DFT results

With r²SCAN+rVV10, we obtain for rhombohedral intermetallic Zr₂Cr₃Ir (R3̄m, rhombohedral) (at the lattice parameters of Zr₂V₃Ir) an average DOS within approximately ±0.2 eV of the Fermi level of 1.168 states/eV per atom.